Crystal; Space group; System; Functional; Result
Ti4CN3; Pmmm; at 9 GPa; GGA-PBE; density of electronic states g(E) within roughly 0.4 eV on either side of the Fermi level 0.345 states/eV per atom
Pd2Au7Sn3; P3m1, #156; -; GGA-PBEsol; density of electronic states g(E) within roughly 0.4 eV on either side of the Fermi level 0.314 states/eV per atom
TaSnSi8C10; R3m, #160; -; GGA-PBEsol; density of electronic states g(E) within roughly 0.4 eV on either side of the Fermi level 0.103 states/eV per atom
VSi5C6; P-4m2; at 5 GPa; GGA-PBE; density of electronic states g(E) within roughly 0.4 eV on either side of the Fermi level 0.208 states/eV per atom
HfZr5N6; P2/m, #10; +1.2% biaxial strain in the (001) plane; r²SCAN; density of electronic states g(E) within roughly 0.4 eV on either side of the Fermi level 0.311 states/eV per atom
Ti6GaAl5; C2/m, #12; -; GGA-PBEsol; density of electronic states g(E) within roughly 0.4 eV on either side of the Fermi level 0.859 states/eV per atom
Mn2SSe; R-3m, #166; spins alternating (10-10) planes; GGA-PBE; "density of electronic states g(E) within roughly 0.4 eV on either side of the Fermi level 0.415 states/eV per atom; largest atomic spin magnetic moment 4.087 μB; energy difference ΔE with respect to the ferromagnetically initialised state -28.78 meV per Mn atom"
WTaSi4; Cmme, #67; -; SCAN; density of electronic states g(E) within roughly 0.4 eV on either side of the Fermi level 0.225 states/eV per atom